Formula & Symmetry & Method & Result \\
\hline
Pd$_2$Zn$_2$In & P4/mbm & DFT (r2SCAN) & Zn quadrupolar coupling magnitude 9.70 MHz; highest ν$_{NQR}$(Zn) 2.89 MHz; electric field gradient V$_{zz}$ at In 1.75 ×10²¹ V/m²; η$_Q$(In) 0.00; In quadrupolar coupling magnitude 32.6 MHz; highest ν$_{NQR}$(In) 5.44 MHz \\
ScHfPd$_4$Si$_2$ & Amm2 & DFT (r2SCAN) & Hf quadrupolar coupling magnitude 607 MHz; highest ν$_{NQR}$(Hf) 125 MHz \\
Sr$_6$Bi$_2$AsI$_3$ & C2/m & r2SCAN+rVV10 & As quadrupolar coupling magnitude 29.3 MHz; highest ν$_{NQR}$(As) 14.6 MHz \\
Sc$_2$VB$_6$ & P6/mmm & DFT (r2SCAN) & V quadrupolar coupling magnitude 3.25 MHz; highest ν$_{NQR}$(V) 0.697 MHz; electric field gradient V$_{zz}$ at B -0.64 ×10²¹ V/m²; η$_Q$(B) 0.79; B quadrupolar coupling magnitude 0.624 MHz; highest ν$_{NQR}$(B) 0.343 MHz \\